Calculations on Hf$_{2}$Zr$_{2}$FeNiAs$_{2}$ (Pm) with DFT (PBEsol) yield a volume of 17.0 Å³/atom.

With DFT (PBEsol), we obtain for Zr10ZnCdPb6 (P-31m) a volume of 21.6 Å³/atom.

Calculations on Pu2Rh2In (P4/mbm) with optB86b-vdW+SOC yield a computed band gap of 0.00 eV.

With DFT-LDA, we obtain for a neutral vacancy on the antimony sublattice (site 2 of 2) in La$_{8}$Sb$_{5}$Te (I-4) (periodic cell with 28 atoms) a density of states within about 0.4 eV of the Fermi level of 1.072 states/eV per atom.